- Hf1 Ir2 Sc2 in P-3m1, #164, (11-20) facet, 4.5 Å film: r2SCAN+SOC (remark: doubtful: it includes the strain energy of another functional's geometry) surface energy 1.7 J/m²
- Au1 In1 Pd2 Sc4 in R-3m, #166, (11-20) facet, 7.1 Å film: MACE-MPA-0 (machine-learned potential) surface energy 1.0 J/m²
- Cd2 S5 Zn3 in C2, #5, (100) facet, 4.4 Å film: DFT-HSE06 surface energy 0.7 J/m²
- Nb4W5 in I4/mmm, (100) surface, 19.2 Å film: HISS (remark: doubtful: it includes the strain energy of another functional's geometry) surface energy 4.0 J/m²
- Cd3 Hg2 Se1 Te4 in R3m, #160, (11-20) facet, 6.8 Å film: r2SCAN+D3(BJ)-ATM surface energy 0.3 J/m²
- Ga3 Ge2 La3 Pd1 in P-62m, #189, (10-10) facet, 6.3 Å film: DFT-HSE06 (remark: doubtful: it includes the strain energy of another functional's geometry) surface energy 0.9 J/m²
- Se4 Ti5 in I4/m, #87, (001) facet, 6.9 Å film: DFT-PBEsol surface energy 1.5 J/m²
- corundum-type V2O3, (11-20) facet, 9.5 Å film: HISS (remark: doubtful: it includes the strain energy of another functional's geometry) surface energy 1.8 J/m²
- Ga1 Ge2 Mg1 Sr1 in I-4m2, #119, (100) facet, 4.3 Å film: DFT-HSE06 (remark: doubtful: it includes the strain energy of another functional's geometry) surface energy 0.8 J/m²
- In1 Pd2 Sn1 Sr1 in P4/nmm, #129, (100) facet, 7.0 Å film: DFT-r2SCAN surface energy 0.9 J/m²
- Ba1 Ga2 Ni1 in R-3m, #166, (11-20) facet, 10.4 Å film: DFT-HSE06 (remark: doubtful: it includes the strain energy of another functional's geometry) surface energy 0.8 J/m²
- Ge1 Sc2 Te4 in I-4m2, #119, (100) facet, 8.7 Å film: PET-OMat-S (machine-learned potential) surface energy 0.2 J/m²
- Ru1 Zn4 in I4/m, #87, (110) facet, 13.2 Å film: DFT-PBEsol surface energy 1.2 J/m²
- Y2Ni2Sn in P4/mbm, (100) surface, 3.6 Å film: DFT-PBEsol surface energy 1.5 J/m²
- As1 Ca1 Zn1 in C2/m, #12, (010) facet, 6.3 Å film: TM (remark: doubtful: it includes the strain energy of another functional's geometry) surface energy 0.8 J/m²
- F4 K2 Pd1 in C2/m, #12, (110) facet, 5.0 Å film: DFT-PBEsol surface energy 0.3 J/m²
- WPd2Ag in P4/mmm, (110) surface, 7.9 Å film: DFT-r2SCAN surface energy 1.9 J/m²
- Ce1 Ni1 Sb2 in P4/nmm, #129, (100) facet, 13.0 Å film: SevenNet-0 (machine-learned potential) surface energy 0.6 J/m²
- Ca1 N2 Si1 in I-42d, #122, (110) facet, 7.4 Å film: PET-OMat-S (machine-learned potential) surface energy 1.4 J/m²
- Au1 Pd1 Zr4 in P4/mmm, #123, (110) facet, 9.3 Å film: vdW-DF3-opt2 (remark: doubtful: it includes the strain energy of another functional's geometry) surface energy 1.9 J/m²
- CaHgO2 in R-3m, (11-20) surface, 7.1 Å film: MACE-MPA-0+D3(BJ) (machine-learned potential) surface energy 0.8 J/m²
- Be1 Se1 Te3 Zn3 in Cm, #8, (010) facet, 6.2 Å film: DFT-PBEsol surface energy 0.3 J/m²
- Nb1 Ta1 W2 in Fm-3m, #225, (110) facet, 11.3 Å film: WC (remark: doubtful: it includes the strain energy of another functional's geometry) surface energy 3.0 J/m²
- B1 Ga1 P2 in P3m1, #156, (11-20) facet, 8.7 Å film: DFT-r2SCAN surface energy 0.5 J/m²